Calculated properties

With GGA-PBEsol, we obtain for Hf2AlRu3 (space group P-3m1, trigonal) a longitudinal sound velocity v_l (polycrystalline) of 5.335 km/s, a transverse acoustic velocity v_T in polycrystalline form of 2.855 km/s and a Debye temperature Θ_D from the average sound velocity of 381.9 K.
With HSE, we obtain for Y2Sc2InN5 (space group C2/m, monoclinic) a theoretical E_gap of 1.76 eV.
With GGA-PBE, we obtain for a neutral Ga monovacancy (VGa) in GaAlO3 (space group R32, rhombohedral) (40-atom cell, from the pure elements) an E_f of 8.33 eV.
With r2SCAN+rVV10, we obtain for a sheet of WMoSe4 (space group Pmma) (1 layer) an ionisation energy of 5.46 eV.
With GGA-PBE, we obtain for In2AlGa5O12 (space group P1, triclinic) a ΔE_f of -1.90 eV per atom.
With LDA, we obtain for a (10-10) thin film of Re3Co (about 9 Å thick) a unit-cell edge length a of 4.278 angstrom, a unit-cell parameter b of 5.328 angstrom, an avg. NN distance r_NN of 2.572 angstrom and a thickness excluding van der Waals radii of 7.440 angstrom.
Calculations on the (010) surface of WP2 (space group Cmc21) (5.6 Å film) with PET-MAD-S 1.6 (machine-learned potential) yield a surface energy per unit area of 1.22 J/m².
Calculations on the β-tin nitride (0001) surface (space group P6_3/m, hexagonal) (3.4 Å film) with HSEsol yield an electron affinity χ of 4.67 eV.
Calculations on a neutral Sn monovacancy (VSn) in vacancy-ordered double perovskite cesium hexabromostannate (36-atom cell) with GGA-PBEsol (remark: doubtful: the run may have ended in a false, metastable or unconverged electronic or spin state) yield an average outward movement of the atoms coordinating the defect site of -0.171 angstrom and a greatest distance moved by any host atom of 1.177 angstrom.
With GGA-PBEsol, we obtain for the (001) surface of Li4RhH4 (space group I4/m) (4.1 Å film) a DOS within ~0.2 eV of E_F of 0.240 states/eV per atom.
Calculations on alpha-quartz SiO2 (space group P3121) with GGA-PBEsol yield a theoretical max. energy gap near E_F of 5.744 eV and a theoretical highest occupied to lowest unoccupied eigenvalue gap of 5.744 eV. When SiO2 (P3121) is measured, the band gap is 8.9 eV (hexagonal, direct).
With PBE+D3(BJ), we obtain for ZrAsBr (space group P3m1) a cell volume per atom of 25.4 Å^3/atom.
Calculations on the (110) surface of WGe2 (space group I4/mmm) (9.5 Å film) with GGA-PBE yield a surface energy per unit area of 1.65 J/m².
Calculations on a neutral Si monovacancy (VSi) in TiSi2O6 (space group C2, monoclinic) (36-atom cell, from the pure elements) with GGA-PBE yield an E_f of 15.60 eV.
Calculations on a nanosheet of ScSbSeTe2 with GGA-PBE (remark: doubtful) yield an electron affinity χ of 4.82 eV.
Calculations on substitutional Bi on the Mo site (BiMo) in hexagonal molybdenum ditelluride (1 in 8) with LDA yield a substitutional energy of 3.11 eV.
With LDA, we obtain for a neutral B monovacancy (VB) in Ta3B2 (space group P4/mbm, tetragonal) (30-atom cell) a DOS within ~0.4 eV of E_F of 0.369 states/eV per atom.
Calculations on a neutral Mg-on-Si antisite in Mg2SiO4 (space group Fd-3m) (56-atom cell) with GGA-PBE yield an average outward movement of the atoms coordinating the defect site of 0.267 angstrom and a greatest distance moved by any host atom of 0.267 angstrom.
Calculations on the ordered InP0.6Sb0.4 (11-20) surface (space group R3m, rhombohedral) (4.3 Å film) with r²SCAN yield a theoretical direct band gap of 1.910 eV.
Calculations on the (101) surface of BaMn2P2 (space group I4/mmm) (3.6 Å film) with GGA-PBEsol yield an avg. NN distance r_NN of 2.403 angstrom, a vertical distance between the film's topmost and bottommost nuclei of 2.406 angstrom and a minimum nearest-neighbour distance of 2.219 angstrom.
With RPBE, we obtain for a (0001) thin film of germanium nitride (Ge3N4) (about 8 Å thick, with Sb for the outermost N) an ionisation energy of 4.82 eV.
With GGA-PBEsol, we obtain for S substituting for N in Sr2CN2Cl2 (space group C2/m) (25% S) a unit-cell edge length a of 9.674 angstrom, a unit-cell parameter b of 4.459 angstrom, a c-axis length of 7.286 angstrom, a mean shortest interatomic distance from the doping site of 1.728 angstrom and a relative change in mean atomic volume of 7.427 %.
Calculations on ordered WS1.5Te0.5 (space group Pmn2_1, orthorhombic) with PBE+D3(BJ) yield a ΔE_f of -0.70 eV per atom.
With GGA-PBEsol, we obtain for the α-tin (110) surface (4.6 Å film, hydrogen-capped) a theoretical E_gap of 1.35 eV. As measured, bulk Sn (α, Fd-3m) has a band gap of 0.0 eV (300 K).
With GGA-PBEsol, we obtain for the (0001) surface of Fe2S3 (space group R-3c) (9.1 Å film) (remark: doubtful) a surface energy per unit area of 1.47 J/m².
Calculations on Ga substituting for Si (site 1 of 3) in HfZrCu2Si4 (space group P4mm) (1 in 16) with GGA-PBE (remark: doubtful) yield a DOS within ~0.4 eV of E_F of 0.388 states/eV per atom.
Calculations on the (001) surface of CaC2 (space group I4/mmm) (9.5 Å film) with LDA yield an electron affinity χ of 4.53 eV.
With r2SCAN+D3(BJ), we obtain for a nanosheet of Zn2PI (space group R3m, rhombohedral) (1 layer) (remark: doubtful) an ionisation energy of 4.05 eV.
With GGA-PBEsol, we obtain for a (100) film of TaAsP (about 12 Å thick (on the ordered crystal's own axes), with Bi for the outermost As) an avg. NN distance r_NN of 2.568 angstrom, a thickness excluding van der Waals radii of 10.99 angstrom and a shortest interatomic distance between a substituted site and the remainder of the film of 3.075 angstrom.
Calculations on a sheet of BiSbSe2Te (space group R-3m) (3 layers) with PBE+D3(BJ) yield an ionisation energy of 5.20 eV.
With GGA-PBEsol, we obtain for the LiNbO3-type magnesium metasilicate (11-20) surface (9.7 Å film) a theoretical direct band gap of 3.625 eV. When bulk MgSiO3 (enstatite, Pbca) is measured, the band gap is 8.8 eV (300 K, normal-incidence specular reflectance).
Calculations on the (11-20) surface of CuPt-ordered InGaSb2 (space group R3m) (4.5 Å film) with GGA-PBEsol yield an ionisation energy of 4.84 eV.